Simulation summary

When an O atom (bonded to 1 In and 2 Ga; 2.86 Å from the defect) at interstitial H (charge -1; as H on metal; nearest metals Zn at 1.7 Å, Ga at 1.7 Å, Ga at 3.1 Å, In at 3.4 Å and In at 3.4 Å) in InGaZnO4 with an amorphous structure is calculated with LAK on r2SCAN geometries (remark: such values missed their lab check; a learned potential made the glass; usually not the lowest form at this charge; includes a lasting rearrangement of the glass), the electric quadrupole coupling constant C_Q of the O-17 nucleus is -3.49 MHz.
We ran r2SCAN on an O atom (neighbours In at 2.04 Å (which has 5 O), In at 2.11 Å (6 O), In at 2.12 Å (6 O); 2.55 Å from the defect) at an O vacancy holding one H (charge -1; as H on metal; the missing O was bonded to 1 In and 2 Ga; nearest metals Ga at 1.7 Å, Ga at 1.9 Å, In at 2.0 Å, In at 3.2 Å and Ga at 3.2 Å) in indium gallium oxide (amorphous, 3 In per 1 Ga) (remark: such values missed their lab check; a learned potential made the glass; it may ionize in a larger cell; metals trap two of the electrons, and in HSE06 such forms are almost never as stable as charge +1) and found that its electric quadrupole coupling constant C_Q of the O-17 nucleus is 2.88 MHz and its EFG asymmetry parameter η is 0.38.